Simulation summary

crystal	symmetry	theory	result
rhombohedral bismuth trioxide (Bi2O3)	#160	a learned potential, harmonic, on a structure that the potential relaxed and DFT didn't	wavenumber of the lowest-lying q = 0 optical phonon computed with an ML potential (negative for an unstable mode) 67 cm^-1; MLIP highest zone-center phonon frequency without the non-analytical correction 553 cm^-1; lowest cell-doubling zone-boundary phonon frequency (MLIP, imaginary modes shown as negative) -42 cm^-1; largest imaginary phonon frequency from a machine-learning potential (given as negative, 0 if none) -42 cm^-1; highest phonon wavenumber calculated with a machine-learning force field 647 cm^-1
cubic CuIrTi6	#210	DFT-r2SCAN	ΔHf -0.34 eV atom⁻¹
tetragonal PdMn2	#139	r2SCAN+rVV10	highest magnetic moment on any atom 3.93 Bohr magnetons; saturation magnetic polarisation Js 0.00 T; unsigned degree of spin polarisation at EF 0.00 %; lowest energy among non-FM spin configurations, referenced to FM -281.6 meV per magnetic atom
orthorhombic Fe11O16	#20	r2SCAN+U	ΔHf -1.67 eV atom⁻¹